Compound  Symmetry  Case  Functional  Remark  Result
single Li impurity in carbon-doped silicon oxide (SiCOH) with 25% CH₂ bridging  -  EF − E_VBM = Eg/2  DD-PBE0 on r²SCAN geometries  not checked against measurements; the glass is a bond-switching model  stable charge state q 1 e
extra Rh atom in fluorosilicate glass (SiOF) with 7% F  -  EF − E_VBM = Eg/2  DFT-r2SCAN  not checked against measurements; the glass is a bond-switching model  stable charge state q 1 e
an extra K atom in amorphous Nb2O5  -  Fermi level at mid-gap  DD-PBE0 on r²SCAN geometries  not checked against measurements; a learned potential made the glass  stable charge state q 1 e
interstitially incorporated Ge in amorphous Si₃N₄  -  EF − E_VBM = Eg/2  HSE06 on r²SCAN geometries  not checked against measurements; a learned potential made the glass; no lower charge was tried; the guest binds to a flaw of the glass in some cells  stable charge state q 0.00 e
single Na impurity atom in H-free SiOC glass with 9% C  -  EF − E_VBM = Eg/2  r²SCAN+rVV10 on r²SCAN geometries  not checked against measurements; the glass is a bond-switching model  stable charge state q 1 e
extra indium atom in a bond-switched, ordinary-density glassy SiO₂ model  -  EF − E_VBM = Eg/2  HSE06 on r²SCAN geometries  not checked against measurements; the glass is a bond-switching model  stable charge state q 1 e
gallium(III) arsenide  F4̄3m  silicon on the gallium sublattice at the As-core 30° Shockley partial dislocation, Burgers vector 1/6⟨112⟩, line along ⟨110⟩, glide plane (111), core structure: glide set, with its core atoms paired along the line, one defect per 16.0 Å of line  HSE06 on r²SCAN geometries  not checked against measurements  stable q (core site, EF − EV = Eg/2) 1 e; equilibrium charge state q in the bulk for EF = E_VBM + Eg/2 1 e
In dissolved interstitially in amorphous silicon nitride SiN:H with 20% H  -  EF − E_VBM = Eg/2  PBEsol on r²SCAN geometries  not checked against measurements; the glass is a bond-switching model; the guest binds to a flaw of the glass in some cells  stable charge state q 1 e
interstitially incorporated Pb in amorphous SiO₂  -  EF − E_VBM = Eg/2  DFT-r2SCAN  not checked against measurements; a learned potential made the glass  stable charge state q 1 e
Si  Fd-3m  As on Si's site at the Lomer edge dislocation, Burgers vector 1/2⟨110⟩, line along ⟨110⟩, glide plane (001), core structure: 5/7 ring, one defect per 15.4 Å of line  HSE06 on r²SCAN geometries  not checked against measurements; the crystal between the cell's cores is strongly sheared  stable q (core site, EF − EV = Eg/2) 1 e; equilibrium charge state q in the bulk for EF = E_VBM + Eg/2 1 e
GaN  P63mc  Ni on Ga's site at the threading screw (c-type) dislocation, Burgers vector [0001], line along [0001], lowest core structure found, one defect per 10.4 Å of line  HSE06 on r²SCAN geometries  not checked against measurements  stable q (core site, EF − EV = Eg/2) 0.00 e; equilibrium charge state q in the bulk for EF = E_VBM + Eg/2 0.00 e; (+1/0) transition level above the bulk valence band maximum for the defect at the dislocation core 1.58 eV; (0/-1) transition level above the bulk valence band maximum for the defect at the dislocation core 2.63 eV; ε(0/-1) − E_VBM in the bulk 1.67 eV
Sn dissolved interstitially in amorphous silicon nitride SiN:H with 20% H  -  EF − E_VBM = Eg/2  DFT-r2SCAN  not checked against measurements; the glass is a bond-switching model; no lower charge was tried; the guest binds to a flaw of the glass in some cells  stable charge state q 0.00 e
interstitially incorporated Cu in amorphous Sc₂O₃  -  EF − E_VBM = Eg/2  r²SCAN+rVV10 on r²SCAN geometries  not checked against measurements; a learned potential made the glass  stable charge state q 1 e
extra Zn atom in densified amorphous SiO₂  -  EF − E_VBM = Eg/2  HSE06 on r²SCAN geometries  not checked against measurements; the glass is a bond-switching model; no lower charge was tried  stable charge state q 0.00 e
one additional Cu atom in an amorphous SiO₂ network carrying one OH group per six Si atoms  -  EF − E_VBM = Eg/2  DD-PBE0 on r²SCAN geometries  not checked against measurements; the glass is a bond-switching model  stable charge state q 1 e
interstitial Ga atom in amorphous hydrogenated silicon carbonitride, a-SiCN:H, containing 21 at.% H  -  EF − E_VBM = Eg/2  DFT-r2SCAN  not checked against measurements; the glass is a bond-switching model; no lower charge was tried; the guest binds to a flaw of the glass in some cells  stable charge state q 0.00 e
an extra Ru atom in amorphous Si4O5N2  -  Fermi level at mid-gap  DFT-r2SCAN  not checked against measurements; a learned potential made the glass  stable charge state q 0.00 e
interstitially incorporated Ru in amorphous Al₃O₃N  -  EF − E_VBM = Eg/2  r²SCAN+rVV10 on r²SCAN geometries  not checked against measurements; a learned potential made the glass  stable charge state q 1 e
interstitially incorporated Cu in amorphous TiSi₂O₆  -  EF − E_VBM = Eg/2  DD-PBE0 on r²SCAN geometries  not checked against measurements; a learned potential made the glass  stable charge state q 1 e
silicon carbide  P6₃mc  Si vacancy at the C core of the basal 90° Shockley partial, 4H polytype, Burgers vector 1/3⟨1-100⟩, line along ⟨11-20⟩, glide plane (0001), core structure: glide set, with the single-period reconstruction, one defect per 12.3 Å of line  HSE06 on r²SCAN geometries  not checked against measurements; a neighbour fills the vacancy at the core or in the bulk  stable q (core site, EF − EV = Eg/2) 0.00 e; equilibrium charge state q in the bulk for EF = E_VBM + Eg/2 1 e; (+2/0) transition level above the bulk valence band maximum for the defect at the dislocation core 1.23 eV; ε(+2/+1) − E_VBM in the bulk 1.31 eV; ε(+1/-1) − E_VBM in the bulk 2.05 eV; ε(-1/-2) − E_VBM in the bulk 2.41 eV
interstitially incorporated Cu in amorphous ZrO₂  -  EF − E_VBM = Eg/2  DD-PBE0 on r²SCAN geometries  not checked against measurements; a learned potential made the glass  stable charge state q 1 e
an extra Cu atom in amorphous As2Se3  -  Fermi level at mid-gap  DD-PBE0 on r²SCAN geometries  the same calculation in r2SCAN missed its lab check; a learned potential made the glass; no lower charge was tried; the guest binds to a flaw of the glass in some cells  stable charge state q -1 e
interstitially incorporated K in amorphous La₂Si₂O₇  -  EF − E_VBM = Eg/2  PBEsol on r²SCAN geometries  not checked against measurements; a learned potential made the glass  stable charge state q 1 e
an extra Al atom in amorphous Y2Si2O7  -  Fermi level at mid-gap  PBEsol on r²SCAN geometries  not checked against measurements; a learned potential made the glass  stable charge state q 3 e
Cu dissolved interstitially in amorphous silicon nitride SiN:H with 20% H  -  EF − E_VBM = Eg/2  DD-PBE0 on r²SCAN geometries  not checked against measurements; the glass is a bond-switching model; the guest binds to a flaw of the glass in some cells  stable charge state q 1 e
interstitially incorporated Na in amorphous Nb₂O₅  -  EF − E_VBM = Eg/2  DFT-r2SCAN  not checked against measurements; a learned potential made the glass  stable charge state q 1 e
an extra Na atom in fluorosilicate glass (SiOF) with 7% F  -  Fermi level at mid-gap  r²SCAN+rVV10 on r²SCAN geometries  not checked against measurements; the glass is a bond-switching model  stable charge state q 1 e
interstitial Ru atom in amorphous hydrogenated silicon carbonitride, a-SiCN:H, containing 21 at.% H  -  EF − E_VBM = Eg/2  PBEsol on r²SCAN geometries  not checked against measurements; the glass is a bond-switching model; the guest binds to a flaw of the glass in some cells; this method may prefer other sites  stable charge state q 0.00 e
interstitially incorporated Mg in amorphous MgAl₂O₄  -  EF − E_VBM = Eg/2  r²SCAN+rVV10 on r²SCAN geometries  not checked against measurements; a learned potential made the glass  stable charge state q 2 e
La_i in a-SiBCN:H (8% H)  -  EF − E_VBM = Eg/2  DFT-r2SCAN  not checked against measurements; the glass is a bond-switching model; the guest binds to a flaw of the glass in some cells  stable charge state q 1 e
interstitially incorporated Sn in amorphous Al₂O₃  -  EF − E_VBM = Eg/2  PBEsol on r²SCAN geometries  not checked against measurements; a learned potential made the glass; this method may prefer other sites  stable charge state q 2 e
interstitially incorporated Be in amorphous Si₃N₄  -  EF − E_VBM = Eg/2  PBEsol on r²SCAN geometries  not checked against measurements; a learned potential made the glass; no lower charge was tried; the guest binds to a flaw of the glass in some cells  stable charge state q 0.00 e